We ran a learned potential, on slabs that it relaxed and DFT didn't on Se2SiSr2Te2 [P2_1/m, monoclinic] and found that its Wulff-averaged surface energy from slabs optimized by a machine learning interatomic potential without DFT relaxation is 0.38 J m-2, its area fraction of the dominant facet family in the Wulff shape (MLIP-relaxed slabs, no DFT relaxation) is 41 %, its flatness of the equilibrium crystal shape from slabs relaxed with a machine-learning potential rather than DFT is 1.17, its equilibrium crystal shape (ECS) elongation from MLFF-relaxed slabs without DFT relaxation is 1.16 and its ECS sphericity from MLFF-relaxed slabs without DFT relaxation is 0.87. We ran r2SCAN on AlGeMo(2-1-11) [P3_212, trigonal] and found that its r²SCAN adsorption energy of O is -1.38 eV, its r²SCAN adsorption energy of N is -1.12 eV and its r2SCAN adsorption energy of N relative to that of O is 0.258 eV. We ran r2SCAN+rVV10 on CaNaSc3Te6(001) [C2, monoclinic] and found that its surface formation energy is 0.59 J m-2. We ran r2SCAN+rVV10 on GeTe [Cmc2_1, orthorhombic] and found that its net magnetic moment μ is 0.00 μB per atom. When BaPtSn [P213] is calculated with r2SCAN, the elastic shear modulus is 18 GPa and the tensile modulus is 48 GPa. When Al12Sr(110) [I4/mmm, tetragonal] is calculated with r2SCAN, the surface formation energy is 0.88 J m-2. When As4Mg(210) [P4_12_12, tetragonal] is calculated with r2SCAN+rVV10, the surface formation energy is 0.85 J m-2. When KCu2AsS3 [P-1] is calculated with a fit to the RPA's screening (on r2SCAN's bands), the screening wave vector is 1.24 Å⁻¹.